According to rVV10, a two-dimensional (2D) nanosheet of rhombohedral Ca2MnI6 [R-3] (layer number N = 1) has a magnetization M of 0.56 Bohr magnetons per atom.